Simulation summary

Calculations on Fe5Rh7 (P4/mmm) with DFT-r2SCAN yield a magnetic moment per atom of 2.0 μB/atom.
Calculations on AgInI4 (R3) with DFT-PBE yield a formation energy from the elements of -0.5 eV/atom.
With DFT-r2SCAN, we obtain for Mg13TlPb5 (No. 123) a ρ of 5.27 g cm⁻³, an energy relative to competing phases of 27 meV/atom, an E_coh of 2.14 eV/atom and a density of states at the Fermi energy of 0.11 per eV per atom.
With DFT-PBE, we obtain for NiPt5Cu4 (No. 77) a computed E_g of 0.0 eV.
Calculations on SrMoF4 (I4/mcm) with a test of r2SCAN+U's magnetic order (no splitting calculated) yield a HSE06 mean altermagnetic band splitting of 0.000 eV.
Calculations on Mn2Ni3P3 (No. 139) with DFT-r2SCAN yield a maximum local magnetic moment of 3.42 Bohr magnetons, a saturation magnetisation μ_0M_s of 0.00 T, an absolute spin polarisation at the Fermi level of 12 % and an energetic preference for ferromagnetism over the lowest-lying alternative ordering of -172 meV per magnetic atom.
With DFT-r2SCAN, we obtain for NaBeAs (No. 129) a magnetic moment per atom of 0.0 μB/atom.
Calculations on LiFe2Be3 (No. 194) with DFT-PBE yield a maximum local magnetic moment of 2.08 Bohr magnetons, a saturation magnetisation μ_0M_s of 0.81 T, an absolute spin polarisation at the Fermi level of 2 % and an energetic preference for ferromagnetism over the lowest-lying alternative ordering of 99 meV per magnetic atom.
With DFT-PBE, we obtain for HfTa2Ge (No. 141) a computed E_g of 0.0 eV.
Calculations on LiLuPb (F-43m) with DFT-r2SCAN yield a volume of 23 Å^3/atom.
With DFT-r2SCAN, we obtain for rruffite (Ca2Cu(AsO4)2·2H2O) a formation energy from the elements of -1.7 eV/atom.
Calculations on RuRh3B4 (No. 25) with DFT-r2SCAN yield a volume of 10 Å^3/atom.
Calculations on KLi2NbO4 (No. 152) with r2SCANh yield a computed E_g of 5.9 eV.
With DFT-r2SCAN, we obtain for Sr2ZnN2 (I4/mmm) a ρ of 4.70 g cm⁻³, an energy relative to competing phases of -147 meV/atom and an E_coh of 3.65 eV/atom.
Calculations on Rb2Mn2O3(SeO3)2 (No. 160) with r2SCAN+U yield a computed minimum direct energy gap of 2.27 eV.
With DFT-r2SCAN, we obtain for Ti4Fe3Ir (No. 229) a ρ of 8.24 g cm⁻³, an energy relative to competing phases of 8 meV/atom, an E_coh of 5.42 eV/atom and a density of states at the Fermi energy of 0.68 per eV per atom.